Calculated properties

[r2SCAN] zinc-blende InP (F-43m), C on P's site next to P on In's site, charge -1 (remark: such values missed their lab check, which had only other elements; one k-point can split like atoms by about 0.3 eV): P 2p binding energy shift relative to defect-free bulk in the initial-state approximation (single atom 5.4 Å from the defect centre) = -0.24 eV